Computed values

FGaT (P63/mmc, No. 194) by r2SCAN+rVV10 -> energy of formation -0.10 eV/atom